Calculated properties

DFT-r2SCAN run on CaAgZn2 (space group Cmcm) finished: resistivity times mean free path along worst axis = 17.2 ×10⁻¹⁶ Ω m²
DFT-r2SCAN run on Sr5SnSi2 (space group I4/mcm) finished: absorption of a small sphere in water (400 to 700 nm) = 15 μm²/μm³, absorption of a small sphere in water (700 to 1350 nm) = 3.4 μm²/μm³
DFT-r2SCAN run on cubic PbHfO3 (space group Pm-3m) finished: electron density of states mass = 0.63 m_e, effective density of conduction states at 300 K = 1.3e+19 per cm³, distance to the next conduction band = 1.84 eV, hole mass = 1.4 m_e, hole density of states mass = 4.5 m_e, effective density of valence states at 300 K = 2.4e+20 per cm³
DFT-r2SCAN run on AlAs finished: distance to the next valence band = 0.00 eV
r²SCAN+rVV10 run on La4BiSb2P (space group P2/m) finished: reflectance (450 nm) = 39 %, reflectance (550 nm) = 34 %, reflectance (633 nm) = 33 %, reflectance (650 nm) = 34 %
r²SCAN+U run on Ag2Ni2PtO6 (space group C2/m) finished: mean Bader charge (Ag) = 0.79 e, mean Bader charge (Ni) = 1.35 e, mean Bader charge (Pt) = 1.65 e, mean Bader charge (O) = -0.99 e
DFT-r2SCAN run on AgZnInF6 (space group P-31c) finished: gap slope with pressure = -95.9 meV/GPa, calculated gap slope with log volume = 3.97 eV, calculated least direct gap slope with log volume = 3.97 eV, hydrostatic bulk modulus = 41.4 GPa
r²SCAN+U run on LuVF6 (space group C2/m) finished: net moment = 0.2 μB/atom
DFT-r2SCAN run on Ca2Cu3ZnP4 (space group P-4m2) finished: elastic constant (C11) = 143 GPa, elastic constant (C12) = 70.8 GPa, elastic constant (C13) = 60.4 GPa, elastic constant (C33) = 176 GPa, elastic constant (C44) = 51.6 GPa, elastic constant (C66) = 22.5 GPa
DFT-r2SCAN run on Na2HgPb (space group Cmcm) finished: mean Bader charge (Na) = 0.79 e, mean Bader charge (Hg) = -0.58 e, mean Bader charge (Pb) = -1.00 e
DFT-r2SCAN run on BaInF5 (space group P21/c) finished: gap slope with pressure = 9.9 meV/GPa, calculated gap slope with log volume = -0.47 eV, calculated least direct gap slope with log volume = -0.56 eV, hydrostatic bulk modulus = 46.9 GPa
r²SCAN+rVV10 run on KIn2PuCl6 (space group R3) finished: energy of formation = -1.8 eV/atom
DFT-r2SCAN run on hcp Pd (space group P63/mmc) finished: interband ε2 (0.5 eV) = 77, interband ε2 (0.75 eV) = 51, interband ε2 (1 eV) = 38, interband ε2 (1.25 eV) = 30, interband ε2 (1.5 eV) = 24, interband ε2 (2 eV) = 19
DFT-HSE06 run on MgMn4S8 (space group F-43m) finished: calculated band gap = 0.0 eV
r²SCAN+U shifted to the HSE06 gap run on SrLaTiO4 (space group Aem2) finished: refractive index at 589 nm (along a) = 1.83, refractive index at 589 nm (along b) = 2.76, refractive index at 589 nm (along c) = 2.25
r²SCAN+rVV10 run on ordered Cs0.5Li0.5Cl (space group P4/nmm) finished: volume = 28 Å³/atom